Calculated properties

Crystal & Symmetry & Theory & Remark & Result \\
\hline
hexagonal Ca$_{2}$CuSe$_{3}$ (calcium copper selenide) & P6$_{3}$/mcm & DFT-r2SCAN & - & largest atomic magnetic moment 0.37 Bohr magnetons; volume magnetization μ$_{0M}$ 0.08 T; spin polarization ratio at the Fermi energy (absolute value) 100 %; energy of the lowest non-ferromagnetic order relative to the ferromagnetic state 15 meV per magnetic atom \\
tetragonal Nb-Fe compound Nb$_{2}$Fe & P4$_{2}$/mnm & DFT-PBEsol & - & largest atomic magnetic moment 1.45 Bohr magnetons; volume magnetization μ$_{0M}$ 0.00 T; spin polarization ratio at the Fermi energy (absolute value) 0.00 %; energy of the lowest non-ferromagnetic order relative to the ferromagnetic state -11 meV per magnetic atom \\
CsMn4SbS3 & Cmcm & DFT-HSE06 & - & largest atomic magnetic moment 4.23 Bohr magnetons; volume magnetization μ$_{0M}$ 0.00 T; energy of the lowest non-ferromagnetic order relative to the ferromagnetic state -289 meV per magnetic atom \\
orthorhombic CuNi$_{2}$O$_{3}$ (copper nickel oxide) & Ama2 & DFT-HSE06 & - & largest atomic magnetic moment 1.66 Bohr magnetons; volume magnetization μ$_{0M}$ 0.00 T \\
monoclinic Bi$_{2}$CrSbS$_{6}$ & P2$_{1}$/m & r2SCAN+rVV10 & - & largest atomic magnetic moment 2.77 Bohr magnetons; volume magnetization μ$_{0M}$ 0.00 T; energy of the lowest non-ferromagnetic order relative to the ferromagnetic state -3 meV per magnetic atom \\
monoclinic MnNiSi$_{2}$ (manganese nickel silicide) & P2$_{1}$ & DFT-r2SCAN & - & largest atomic magnetic moment 1.69 Bohr magnetons; volume magnetization μ$_{0M}$ 0.00 T; spin polarization ratio at the Fermi energy (absolute value) 0.00 %; energy of the lowest non-ferromagnetic order relative to the ferromagnetic state -29 meV per magnetic atom \\
orthorhombic FeGa$_{2}$Ge (iron gallium germanide) & Cmcm & DFT-r2SCAN & - & largest atomic magnetic moment 2.13 Bohr magnetons; volume magnetization μ$_{0M}$ 0.00 T; spin polarization ratio at the Fermi energy (absolute value) 0.00 %; energy of the lowest non-ferromagnetic order relative to the ferromagnetic state -136.7 meV per magnetic atom \\
trigonal Co$_{3}$Ni$_{3}$C (cobalt nickel carbide) & P-31m & DFT-r2SCAN & the magnetic order is undecided & largest atomic magnetic moment 1.98 Bohr magnetons; volume magnetization μ$_{0M}$ 0.00 T; spin polarization ratio at the Fermi energy (absolute value) 0.00 %; energy of the lowest non-ferromagnetic order relative to the ferromagnetic state -1 meV per magnetic atom \\